Ni_Co defect 0.2 Å beneath the Al/Co-terminated (110) surface of CoAl by BEEF-vdW on rescaled rev-vdW-DF2 geometries (remark: the same calculation in rev-vdW-DF2 missed its lab check on pure metals) → substitution energy (Ni taken from ferromagnetic solid Ni, Co returned to ferromagnetic solid Co) -0.52 eV, segregation energy (from the like site 4.1 Å deep, negative if this site is favored) -0.49 eV
(112) slab of tetragonal MoSi2 with one O atom substituted at the Mo site 5.0 Å below its Si-terminated surface, O relaxes off the site by r2SCAN+rVV10 on rescaled rev-vdW-DF2 geometries (remark: the same calculation in rev-vdW-DF2 missed its lab check on pure metals) → substitution energy (O taken from gaseous H2O minus H2, Mo returned to solid Mo) 4.04 eV
stepped Ir(211) with one Ir atom at a depth of 2.2 Å replaced by Sb by r2SCAN+rVV10 on rescaled rev-vdW-DF2 geometries (remark: the same calculation in rev-vdW-DF2 missed its lab check on pure metals) → substitution energy (Sb taken from gaseous SbH3 minus 3/2 H2, Ir returned to solid Ir) -0.49 eV, segregation energy (from the like site 4.6 Å deep, negative if this site is favored) -0.43 eV
S-substituted C54-TiSi2(111) (Si-terminated, one Si → S, site depth 0.6 Å), axes a < b < c by r2SCAN+rVV10 on rescaled rev-vdW-DF2 geometries (remark: the same calculation in rev-vdW-DF2 missed its lab check on pure metals; the clean surface is partly reconstructed) → substitution energy (S taken from gaseous H2S minus H2, Si returned to solid Si) -1.22 eV, segregation energy (from the like site 4.4 Å deep, negative if this site is favored) -1.30 eV
O_Si defect 3.8 Å beneath the Co/Si-terminated (110) surface of CoSi2, O relaxes off the site by RPBE on rescaled rev-vdW-DF2 geometries (remark: the same calculation in rev-vdW-DF2 missed its lab check on pure metals) → substitution energy (O taken from gaseous H2O minus H2, Si returned to solid Si) 3.07 eV
N in place of one Ru atom 2.3 Å below the Ru(10-11) surface, N relaxes off the site by r2SCAN+rVV10 on rescaled rev-vdW-DF2 geometries (remark: the same calculation in rev-vdW-DF2 missed its lab check on pure metals) → substitution energy (N taken from gaseous NH3 minus 3/2 H2, Ru returned to solid Ru) 3.78 eV, segregation energy (from the like site 4.4 Å deep, negative if this site is favored) -0.48 eV
Si-terminated Mo3Si(110) with one Mo atom 1.5 Å below the surface replaced by Ga, Ga relaxes off the site by RPBE on rescaled rev-vdW-DF2 geometries (remark: the same calculation in rev-vdW-DF2 missed its lab check on pure metals) → substitution energy (Ga taken from gaseous GaH3 minus 3/2 H2, Mo returned to solid Mo) -0.49 eV, segregation energy (from the like site 4.1 Å deep, negative if this site is favored) -0.81 eV
one Ru atom filling a single Co vacancy 0.1 Å beneath the Co/Si-terminated (100) facet of CoSi by r2SCAN+rVV10 on rescaled rev-vdW-DF2 geometries (remark: the same calculation in rev-vdW-DF2 missed its lab check on pure metals; the slab may have a lower magnetic state; the clean slab may be magnetic) → substitution energy (Ru taken from solid Ru, Co returned to ferromagnetic solid Co) -0.27 eV